With PET-OMAD-S+D3(BJ) (machine-learned potential), we obtain for Ca3Mg6SbP2As3 [P31m] a G$_{Hill}$ of 38.88 GPa, a Young's modulus (Voigt–Reuss–Hill average) of 94.49 GPa, an ω$_{max}$(Γ) of the simulation cell of 334.5 1/cm, an excess enthalpy over a mechanical mixture of P3m1 CaMg$_{2}$PAs and P3m1 CaMg$_{2}$SbAs of 4.553 meV per atom, a Poisson's ratio ν$_{H}$ in the Hill approximation of 0.215 and a longitudinal wave velocity of the polycrystalline aggregate of 5.625 km s⁻¹.